With r²SCAN, we obtain for La4NiTe4 (P-43m, #215) a mass per unit volume of 6.64 g/cm³, an E_compound − E_competing phases of 78 meV atom⁻¹, a cohesive energy of 4.83 eV atom⁻¹ and a N(EF) of 0.60 per eV per atom.
Calculations on Pt2Sn2SeS (P21) with r²SCAN yield an incompressibility of 121 GPa.
Calculations on CuFeS2 (I-42d) with HSE yield a calculated band gap of 1.58 eV. In the lab, it shows a band gap of 0.53 eV (chalcopyrite).
With r²SCAN, we obtain for a (10-11)-oriented V2CH surface (P3m1, #156) a surface formation energy of 1.86 J/m2.
With r²SCAN, we obtain for WRe3Ir2Al4 (P4mm) an E_f of -0.55 eV atom⁻¹.
With r²SCAN, we obtain for the (10-2) surface of LiMgTi2TaC2O3 (P21/m) a surface formation energy of 1.24 J/m2.
Calculations on ScSbO4 (P2/c, #13) with r²SCAN yield a r2SCAN phonon thermal conductivity in the a direction at 300 K from Boltzmann transport theory of 15.00 W m⁻¹ K⁻¹, a b-axis κl at T = 300 K obtained by solving the BTE with the r²SCAN functional of 14.56 W m⁻¹ K⁻¹, a lattice thermal conductivity κL in the c direction at 300 K from the phonon BTE with the r2SCAN functional of 18.04 W m⁻¹ K⁻¹, a phonon MFP at 50% of cumulative κL at 300 K from the Boltzmann transport equation with r2SCAN of 58.8 nm, a κL (avg., isotopically pure, 300 K, r2SCAN-BTE) of 15.93 W m⁻¹ K⁻¹ and a relative weight of four-phonon processes in the scattering of heat-conducting phonons at 300 K (r2SCAN Boltzmann transport) of 2.3 %.
Calculations on a (0001)-oriented MgS2O6Cl2 surface (P-3, #147) with r2SCAN+rVV10 yield an ionization potential (IP) of 8.07 eV.
With GGA-PBEsol, we obtain for GaHf2TaO8 (I-42m, #121) a mass per unit volume of 9.71 g/cm³ and an E_compound − E_competing phases of 47 meV atom⁻¹.
Calculations on zinc-blende BN with G0W0 with the Bethe-Salpeter equation (from r2SCAN) (remark: estimated for the indirect exciton, with the direct one at 11.19 eV) yield a calculated G0W0+BSE optical gap of 6.22 eV. In experiments on it, the band gap is 6.2 eV (cubic, indirect).
Calculations on LuCuZnTe3 (R3m) with HSE yield an electron complexity factor (HSE06) of 6, a smallest principal electron effective mass (HSE06) of 0.33 mₑ, a maximum eigenvalue of the electron effective mass tensor at the HSE06 level of 1.93 mₑ, a min[E_CB2(k) − E_CB1(k)] for k near the CBM (HSE06) of 1.4 eV, an assured Fermi surface complexity factor for electrons from HSE06 of 6 and an assured DOS mass md* for electrons from HSE06 of 1.49 mₑ.
With Boltzmann equation in PET-MAD, on a structure that the potential relaxed and DFT didn't, we obtain for TaON (I4_1md, #109) (temperature: 300) a coherence (tunnelling) conductivity normalised to total κL at 300 K (BTE, MLIP force constants) of 4.69 %, a 4-phonon scattering normalised by total scattering for heat-transporting modes at 300 K (phonon Boltzmann equation, MLFF) of 11.8 %, a Λ50 at 300 K (phonon BTE, MLIP) of 15.4 nm, a lattice thermal conductivity along the a axis at 300 K from the Boltzmann transport equation with a machine learning interatomic potential of 10.42 W m⁻¹ K⁻¹, a bb component of the lattice thermal conductivity tensor at 300 K (BTE with MLIP force constants) of 10.42 W m⁻¹ K⁻¹ and a c-axis κ_lat at 300 K from Boltzmann transport with a machine-learned force field of 3.05 W m⁻¹ K⁻¹.